First-principles data

Task: estimate the HISS result for the (100) surface of Fe4Pt4Ni [I4/mmm] (16.1 Å film).
Answer: computed band gap 0.0 eV

Task: estimate the HSE12s result for the (110) surface of ScAuAg [P4/mmm] (9.9 Å film).
Answer: computed band gap 0.0 eV